First-principles data

C in a void of the film (site 3, with 1 Ti and 2 Ge as neighbours) at a contact of amorphous Ti0.50(Si,Ge)0.50 on Si0.5Ge0.5, sample 4 | r²SCAN (VASP, relaxed) | segregation energy from the bulk: -1.22 eV | shift of the electron barrier: -0.028 eV | volume added by the dopant: 0.934 Å³
oxygen diffusion via Si⁰–Si²⁺–O at the +2.0% strained Si(001)/SiO₂ interface (model B, entry 35, d(Si–Si) = 2.42 Å, ∠Si–O–Si = 145°) | HSE06 (VASP, on relaxed structures, cutoff ev: 600, fock grid: Normal, mesh: 4) | energy change in the hop: 5.97 eV
Pb hopping along Si²⁺-S(for O)-Si⁴⁺ at a rough Si(001)/SiO2 interface (across 26: Si-O-Si 159°) | HSE06 (CP2K, on relaxed structures, arrangements: 3, auxiliary basis: admm-tz2p) | energy change in the hop: 0.150 eV
a-Zr₀.₅₀Si₀.₅₀/Si (contact sample 1, dopant: Al_Si, plane 2, site 3, NN: 4 Si) | HSE06 with spin–orbit coupling | segregation energy from the bulk: -0.73 eV | shift of the electron barrier: 0.343 eV
O_ads on Co(0001) (O₂ dose 100 L, dosing temperature 250 K) | r²SCAN (VASP, hop ceiling: 0.16) | adsorption energy of the last O atoms: -1.60 eV | mean O adsorption energy: -2.55 eV
substitutional C on Si site 1 (1 Ti and 3 Si neighbors) in the film of the amorphous Ti₀.₅₀Si₀.₅₀/Si contact (sample 4) | HSE06 with spin–orbit coupling | segregation energy from the bulk: -0.71 eV | shift of the electron barrier: 0.037 eV
O_ads on Ru(0001) (O₂ dose 14 L, dosing temperature 400 K) | BEEF-vdW (VASP, hop ceiling: 3, lattice side: 96) | adsorption energy of the last O atoms: -1.79 eV | mean O adsorption energy: -2.25 eV
substitutional As on Si site 3 (3 Y and 3 Si neighbors) in the film of the amorphous Y₀.₃₃Si₀.₆₇/Si contact (sample 4) | r²SCAN (our DFT code, on VASP's structure, k points: 4) | segregation energy from the bulk: -1.25 eV | shift of the electron barrier: 0.096 eV
Cu Σ5(210) GB with two C interstitials (sites 1 and 2) | r²SCAN (VASP, on a learned potential's structure, cutoff ev: 450, grain ang: 14, mesh ang: 48, relaxed ang: 9) | segregation energy per defect: -1.32 eV | boundary energy: -1.96 J/m²
B-doped a-Ti₀.₆₂(Si,Ge)0.38/Si₀.₅Ge₀.₅ contact (sample 1, dopant on Ge site 2 in plane 2, with 2 Ge and 2 Si neighbors) | HSE06 with spin–orbit coupling | segregation energy from the bulk: -0.35 eV | shift of the electron barrier: 0.240 eV
O₂ on O/Mo(110) (3/8 ML O*, remote from the pair) | BEEF-vdW (Quantum ESPRESSO) | O2 dissociation barrier: 0.00 eV | O2 dissociative adsorption energy: -6.99 eV | work function before O2 arrives: 5.34 eV
substitutional As on Si site 2 (2 Ti and 4 Si neighbors) in the film of the amorphous Ti₀.₅₀Si₀.₅₀/Si contact (sample 8) | HSE06 with spin–orbit coupling | segregation energy from the bulk: -0.66 eV | shift of the electron barrier: 0.038 eV
Σ3(112) grain boundary in Rh with Cl at interstitial sites 1 and 3 | r²SCAN (VASP, on a learned potential's structure, cutoff ev: 450, mesh ang: 32, semicore: True) | segregation energy per defect: -1.94 eV | boundary energy: -2.54 J/m²
molecular HF₂Si-OSiF₃ | MP2 (Psi4) | reaction energy with a CF radical: -1.222 eV
molecular F₂(HO)Si-OCH₃ | CCSD(T) at the basis limit | reaction energy with a CF radical: -3.284 eV
B for Si in plane 1 (site 3, with 3 Co and 2 Si as neighbours) at a contact of amorphous Co0.50Si0.50 on Si, sample 4 | r²SCAN (our DFT code, on VASP's structure, k points: 4) | segregation energy from the bulk: 0.22 eV | shift of the electron barrier: 0.110 eV